Computed values

Nb2Se3(10-1)/BaSe(100) by r2SCAN+rVV10 → minimum atom–atom distance between film and substrate 3.34 Å, interface dipole barrier 0.92 eV
Zr(10-10)/YCrO3(110) by r2SCAN+rVV10 → minimum atom–atom distance between film and substrate 2.08 Å, interface dipole barrier 0.31 eV
Cmcm ScSi(010) on P-4m2 AlInAs2(100) [zincblende (110)] by r2SCAN+rVV10 → minimum atom–atom distance between film and substrate 2.59 Å, interface dipole barrier -1.79 eV
ZrN(100)/NaI(100) by r2SCAN+rVV10 → minimum atom–atom distance between film and substrate 3.31 Å, interface dipole barrier 0.29 eV
TmTl(111)/Ca2Sn(100) by r2SCAN+rVV10 → minimum atom–atom distance between film and substrate 3.08 Å, interface dipole barrier 0.62 eV
HfGe2(010)/SiC(110) [F-43m] by r2SCAN+rVV10 → minimum atom–atom distance between film and substrate 2.05 Å, interface dipole barrier -0.41 eV
TiAl3(112)/cubic BN(110) by r2SCAN+rVV10 → minimum atom–atom distance between film and substrate 1.95 Å, interface dipole barrier -0.77 eV
WSi2(001)/InGaO3(10-12) by r2SCAN+rVV10 → minimum atom–atom distance between film and substrate 1.64 Å, interface dipole barrier -0.61 eV